formula	case	theory	result
the first intermediate in the aqueous cleavage of the Si-O bond of Si(OH)2F-OSi(OH)3 (a cluster model of SiO2) by H2SO4	3 further explicit waters, etchant at 1 mol/L, its parts already together, associative path; at this point: adduct	ωB97M-V/SMD//B3LYP-D4	Wiberg index of the scissile Si–O bond to the leaving group 0.67; IAO net charge q(Si) of the central atom 1.93 e; intrinsic atomic orbital (IAO) charge of the departing oxygen -1.02 e
reaction intermediate for Si–O bond cleavage by HF2⁻ in the SiO2 cluster model Si(OH)3-OSi(OH)3 in aqueous solution	6 further explicit waters, etchant at 1 mol/L, associative path; at this point: adduct	ωB97M-V/SMD//B3LYP-D4	Wiberg index of the scissile Si–O bond to the leaving group 0.56; IAO net charge q(Si) of the central atom 1.91 e; intrinsic atomic orbital (IAO) charge of the departing oxygen -1.05 e; Si–F Wiberg index for the newly created bond 0.47